Calculated properties

At the DFT (r2SCAN) level, SrLaAuGe [F-43m] shows a La 5d PDOS per atom integrated over occupied states of 2.1, an occupied La 5d band center relative to the Fermi level of -2.56 eV, a La 4f PDOS per atom integrated over occupied states of 0.2, an occupied La 4f band center relative to the Fermi level of -1.63 eV, an Au 5d PDOS per atom integrated over occupied states of 9.7 and an occupied Au 5d band center relative to the Fermi level of -4.72 eV.